First-principles data

1. reaction Al(hfac)(CH3)2* → Al(CH3)2* + hfac* on Ru(0001), hfac: hexafluoroacetylacetonate: harmonic transition-state theory on RPBE//rev-vdW-DF2 (remark: only an estimate, as no saddle converged; further bonds break past the saddle; the reactant is unbound in this method, so this means little) log10 of the forward rate constant in s⁻¹ (200 °C) 5.4, log10 of the forward rate constant in s⁻¹ (300 °C) 6.9, log10 of the forward rate constant in s⁻¹ (400 °C) 8.1
2. OH-covered SiO₂ (101) surface (α-cristobalite model) with 4.9 (Si-O)3Si-OH groups per nm², etch step (*O)3Si(OH) + HCl(g) → (*O)2SiCl(OH) + *OH (HCl breaking the Si-O back bond), 1.63 nm² surface cell: RPBE//r²SCAN+rVV10 (remark: not checked against measurements) adsorption energy before reaction (negative if bound) -0.13 eV, reaction energy (from the separated reactants to the product) 1.42 eV, reaction energy (from the separated reactants to the product, at the best site found) 0.43 eV
3. bare Mo(110) surface, reaction Hhfac → hfac* + H* (by O-H scission; Hhfac = hexafluoroacetylacetone (enol)), in-plane cell area 1.12 nm², pressure of the gas 10 Pa: transition-state theory on rev-vdW-DF2//r²SCAN+rVV10 (remark: this method missed its lab check on sticking probabilities; a lower path may exist; with estimated vibrations) log10 of the net rate per site in s⁻¹, ignoring competing reactions (150 °C) 4.2, log10 of the net rate per site in s⁻¹, ignoring competing reactions (250 °C) 4.2, log10 of the net rate per site in s⁻¹, ignoring competing reactions (350 °C) 4.2, log10 of the net rate per site in s⁻¹, ignoring competing reactions (450 °C) 4.1
4. the aqueous cleavage of the P-O bond of PO(OH)2-OPO(OH)2 (a cluster model of phosphosilicate glass) by F⁻, 3 further explicit waters, etchant at 1 mol/L, an alternative to the lowest path found, dissociative path: PBE0-D3(BJ)/SMD//B3LYP-D4 (remark: this method missed its lab check; rough, as a constrained structure stands in for a saddle) Gibbs energy barrier at 25 °C (largest rise from the reactants or any minimum reached first) 111.7 kJ/mol
5. monoclinic (P21/c) ZrO2 with Co on 3.12% of the cation sites and compensating vacancies on 1.56% of the O sites, stress-free, one quasi-random Zr31CoO63 cell: HSE06 on r²SCAN+rVV10 geometries (remark: not checked against measurements) highest filled level relative to the polar Pca21 phase's (aligned at the anions) 0.01 eV, lowest empty level relative to the polar Pca21 phase's (aligned at the anions) 0.14 eV
6. the gas-phase dissociative ionization e⁻ + Sb(CF3)Cl2 → Sb(CF3)Cl⁺ + Cl + 2 e⁻: CCSD(T)//ωB97X-D3(BJ) (remark: not checked against measurements) thermochemical threshold energy at 0 K 12.05 eV
7. amorphous multicomponent oxide with In, Ga and Zn cations in a mole ratio of 3:1:2, Zn atom (bonded to 4 O; 3.66 Å from the defect) at interstitial H (charge -1; as H on metal; nearest metals In at 1.7 Å, In at 3.1 Å, In at 3.3 Å, Ga at 3.6 Å and Zn at 3.7 Å): r²SCAN (remark: not checked against measurements; a learned potential made the glass; usually not the lowest form at this charge; without the cell's charged background, about 0.2 eV higher per unit of positive charge; with the core hole its sign may differ) initial-state Zn 1s binding-energy shift (relative to its element's mean in the defect-free film) -0.06 eV, initial-state Zn 1s binding-energy shift (relative to the same atom without the defect) 0.02 eV
8. ZrO₂:Ba (Pca2₁, 3.12% cation-site substitution, 1.56% of O sites vacant for charge balance), (001) epitaxial film, biaxial strain of +1%, alloy modelled by one Zr₃₁BaO₆₃ SQS, spatially uniform switching by oxygen transit through the metal planes, via Pbcm: LDA (remark: the same calculation in r2SCAN+rVV10 missed its lab check; real films switch at far lower fields) intrinsic coercive field from the path's steepest slope (forward) 14.8 MV/cm, intrinsic coercive field from the path's steepest slope (backward) 14.7 MV/cm
9. amorphous InGaZnO4 (cooled at 270 K/ps), In atom (with a share of the trapped electrons; neighbours O at 2.08, 2.13, 2.21 and 2.30 Å; nearest metal Zn at 2.96 Å; 1.92 Å from the defect) at an O vacancy (charge 0; the missing O was bonded to 2 In and 2 Zn; nearest metals Zn at 1.7 Å, In at 1.9 Å, In at 2.1 Å, Zn at 2.6 Å and Zn at 3.2 Å): r²SCAN ΔSCF (remark: not checked against measurements; a learned potential made the glass) core-level In 3d binding-energy shift (relative to its element's mean in the defect-free film) -0.22 eV
10. fluorinated monoclinic ZrO2(-111), with 18.0 F per nm², reaction Zr(C2H5)3* + F* + C2H6(g) → Zr(C2H5)4* + HF(g) at a top Zr atom (originally bonded to already come out onto the surface, 6.4 Å from its site, and has 6 F), in a rebuilt form of the surface, 1.33 nm² cell: r²SCAN+rVV10 (remark: not checked against measurements; includes a rearrangement of the surface; the surface has many rebuilt forms, and lower ones may exist; the surface is metastable, as it has a lower form) reaction energy of the ligand's uptake 2.94 eV
11. In- and Ta-codoped o-HfO₂ (Pca2₁), In at 3.12% and Ta at 3.12% of the cation sublattice, 0 GPa, Hf₃₀InTaO₆₄ quasirandom supercell, single configuration: r²SCAN+rVV10 volume per cation site 33.10 Å³, mean polar displacement of the anions from their fluorite sites 0.285 Å
12. ZrTi₂Ni₉ (R3̄m), at the r2SCAN equilibrium geometry: r²SCAN with spin–orbit coupling + Boltzmann transport with a constant mean free path (remark: the same calculation in r2SCAN missed its lab check; the mean Hall coefficient's sign depends on the scattering that is assumed; so anisotropic that a polycrystal's value can lie far from the mean) ordinary weak-field Hall coefficient at 295 K (negative if electron-like) (field along a) -15.8 ×10⁻¹⁰ m³/C, ordinary weak-field Hall coefficient at 295 K (negative if electron-like) (field along c) 22.1 ×10⁻¹⁰ m³/C, ordinary weak-field Hall coefficient at 295 K (negative if electron-like) (averaged over directions) -3.15 ×10⁻¹⁰ m³/C
13. AlN, O_{N}–Nᵢ complex, most favourable atomic arrangement for each defect charge: r²SCAN (remark: not checked against measurements) lowest principal value of the elastic dipole (positive if it expands the crystal) (charge 0) 7.2 eV, middle principal value of the elastic dipole (positive if it expands the crystal) (charge 0) 11.7 eV, highest principal value of the elastic dipole (positive if it expands the crystal) (charge 0) 17.2 eV
14. amorphous multicomponent oxide with In, Ga and Zn cations in a mole ratio of 5:1:6, O atom (bonded to 2 In and 2 Zn; 3.66 Å from the defect) at an O vacancy (charge 0; the missing O was bonded to 2 In and 2 Zn; nearest metals Zn at 2.1 Å, In at 2.3 Å, Zn at 2.3 Å, In at 2.5 Å and Zn at 2.9 Å): r²SCAN (remark: not checked against measurements; a learned potential made the glass; it may ionize in a larger cell; with the core hole its sign may differ) initial-state O 1s binding-energy shift (relative to its element's mean in the defect-free film) 0.01 eV, initial-state O 1s binding-energy shift (relative to the same atom without the defect) 0.14 eV
15. O_i defect in amorphous In-Ga-Zn oxide, cation ratio In:Ga:Zn = 2:1:2, site forming a peroxide O–O dimer in charge state 0, first O bound to Zn (1.94, 1.95 Å), second to Ga (1.90 Å) and Zn (2.10 Å), Fermi energy at the conduction band edge, with respect to ½O₂: r²SCAN (remark: a learned potential made the glass; not checked against measurements, and a related check on crystals missed; one site in one model) formation energy (charge 0) 0.55 eV, formation energy (charge -2) -0.37 eV
16. InN, point defect Cl_{N}: r²SCAN Bader charge of the Cl atom (defect charge +2) -0.68 e